CrZnTe2 (R-3m) by DFT (PBEsol) (remark: not the ground state) => magnetization M 0.84 μB per atom
orthorhombic ordered AlP0.4As0.6 (#44), neutral Al-on-As antisite defect (Al_As) (site 2 of 2), 30-atom cell, from the pure elements by DFT (PBEsol) => defect formation enthalpy ΔH_f 3.87 eV
hexagonal Ga4LiY (#187) by DFT (PBE) => formation energy from the elements -0.50 eV per atom
orthorhombic As2Ga3P (#44), (100) surface, 3.9 Å film by DFT (PBEsol) => mean nearest-neighbour distance 2.336 Å, vertical distance between the film's topmost and bottommost nuclei 2.577 Å, shortest interatomic distance 2.288 Å